{"formula": "a-InGaZnO4 at a low density of 5.53 g/cm³", "case": "O atom (of a hydroxyl; neighbours In at 2.12 Å (which has 6 O), In at 2.23 Å (5 O), In at 2.58 Å (5 O); H at 0.978 Å; 0.98 Å from the defect) at interstitial H (charge -1; as a hydroxyl; nearest metals Ga at 2.4 Å, In at 2.6 Å, In at 2.7 Å, Ga at 2.7 Å and Ga at 2.9 Å)", "xc": "HSE06 ΔSCF on r2SCAN geometries", "remark": "a learned potential made the glass; metals trap two of the electrons, and in HSE06 such forms are almost never as stable as charge +1; without the cell's charged background, about 0.2 eV higher per unit of positive charge", "O 1s core-level shift (CLS) from the mean O binding energy in the pristine film [eV]": 0.59}
{"formula": "clean tungsten (110) surface", "case": "reaction MoOF4 → MoOF3* + F* at a full inhibitor layer of acetic acid (bound by AcOH → C2H3O2* + ½ H2; 7.4 per nm²), A = 1.48 nm², P = 10 Pa", "xc": "transition-state theory on rev-vdW-DF2//r2SCAN+rVV10", "remark": "not checked against measurements; an unconfirmed saddle; each molecule is taken to wait as the bound ion; its electronic state is in doubt; the adsorbed precursor is ionized, so this holds only at about one per cell; the inhibitors move aside, over an unknown barrier; the product can fall back, so it assumes a further step that takes 1 s; the top may be a constrained point on the way into the layer; with estimated vibrations", "log10 of the net rate per site in s⁻¹ at 250 °C, ignoring competing reactions": -13.7, "log10 of the net rate per site in s⁻¹ at 400 °C, ignoring competing reactions": -11.5, "log10 of the net rate per site in s⁻¹ at 550 °C, ignoring competing reactions": -11.8}